cubic Ag₃Sn in Fm3̄m by r2SCAN -> permittivity at 633 nm (ε1) -5.9, permittivity at 633 nm (ε2) 29
tetragonal Sr₂CoTiO₆ in P4/mmm by r2SCAN+U -> permittivity at 633 nm (ε1) 4.2, permittivity at 633 nm (ε2) 8.1
monoclinic Hf₃Cu₄Zn₂ in C2/m by r2SCAN -> permittivity at 633 nm (ε1) -6.8, permittivity at 633 nm (ε2) 23
orthorhombic ScCuB in Cmcm by r2SCAN -> permittivity at 633 nm (ε1) 8.7, permittivity at 633 nm (ε2) 17
orthorhombic Tm₂Au in Pnma by r2SCAN -> permittivity at 633 nm (ε1) -0.39, permittivity at 633 nm (ε2) 20
tetragonal MoCo₂Pt in I4̄m2 by r2SCAN -> permittivity at 633 nm (ε1) 12, permittivity at 633 nm (ε2) 34
PdPt6Zn2 in C2/m by r2SCAN -> permittivity at 633 nm (ε1) -12, permittivity at 633 nm (ε2) 19
rhombohedral Hf₂SnC in R3m by r2SCAN -> permittivity at 633 nm (ε1) 4.2, permittivity at 633 nm (ε2) 16
Mg3Pd4Ga7 in C2/m by r2SCAN -> permittivity at 633 nm (ε1) -3.9, permittivity at 633 nm (ε2) 22
tetragonal CaNi₄Si₂ in P4₂/mnm by r2SCAN -> permittivity at 633 nm (ε1) -6.9, permittivity at 633 nm (ε2) 18
Dy2Pd2Pb in P4/mbm by r2SCAN -> permittivity at 633 nm (ε1) 0.22, permittivity at 633 nm (ε2) 18
monoclinic ZnIn₆Sn₂ in C2/m by r2SCAN -> permittivity at 633 nm (ε1) -43, permittivity at 633 nm (ε2) 19
Zn4Ga2Al in R-3m by r2SCAN -> permittivity at 633 nm (ε1) -49, permittivity at 633 nm (ε2) 27
monoclinic In₂GaF₆ in C2/m by r2SCAN -> permittivity at 633 nm (ε1) 0.78, permittivity at 633 nm (ε2) 0.12
orthorhombic Ti₄Mn₃Cu in Pmmm by r2SCAN -> permittivity at 633 nm (ε1) -0.09, permittivity at 633 nm (ε2) 14
monoclinic Cu₂Zn₈Al in C2/m by r2SCAN -> permittivity at 633 nm (ε1) -32, permittivity at 633 nm (ε2) 17
monoclinic Au₆Ga₂Ge in C2/m by r2SCAN -> permittivity at 633 nm (ε1) -20, permittivity at 633 nm (ε2) 20
Hf4Co7Si6 in Im-3m by r2SCAN -> permittivity at 633 nm (ε1) 2.9, permittivity at 633 nm (ε2) 29
trigonal Mg₆Au₁₀Zn in P3̄1m by r2SCAN -> permittivity at 633 nm (ε1) -23, permittivity at 633 nm (ε2) 12
rhombohedral KTiS₂ in R3̄m by r2SCAN -> permittivity at 633 nm (ε1) 5.7, permittivity at 633 nm (ε2) 0.41
Ta5Nb6Mo in Cmmm by r2SCAN -> permittivity at 633 nm (ε1) -1.3, permittivity at 633 nm (ε2) 16
La3ScIn12 in P4/mmm by r2SCAN -> permittivity at 633 nm (ε1) -18, permittivity at 633 nm (ε2) 23
orthorhombic Sr₂Ag₃Ga₂ in Cmcm by r2SCAN -> permittivity at 633 nm (ε1) -4.4, permittivity at 633 nm (ε2) 14
hexagonal Hf₂Fe₃Pt in P6₃/mmc by r2SCAN -> permittivity at 633 nm (ε1) -0.97, permittivity at 633 nm (ε2) 24